[RPA@r2SCAN] Sc2RuIr in P4/mmm: excess enthalpy over a mechanical mixture of Pm-3m ScIr and Pm-3m ScRu = -38.21 meV/atom